Calculated properties

Calculations on HgMg₄S₅ [R3m, rhombohedral] with mTASK yield a calculated min. direct gap of 2.552 eV.

Measurements on Zn2SiO4 (willemite, R-3) at ambient pressure find a band gap of 5.4 eV. Calculations on Zn₂SiO₄ [I4̄2m, tetragonal] (P = 6 GPa) with HSEsol yield a calculated min. direct gap of 5.222 eV.